Computed values

Task: estimate the rev-vdW-DF2 result for CH3CNHCH3 adsorbed on Rh(111).
Answer: shortest bond from adsorbate C to surface Rh 2.05 Å, shortest bond from adsorbate N to surface Rh 2.11 Å, C-C bond length within the adsorbate 1.51 Å and C-N bond length within the adsorbate 1.48 Å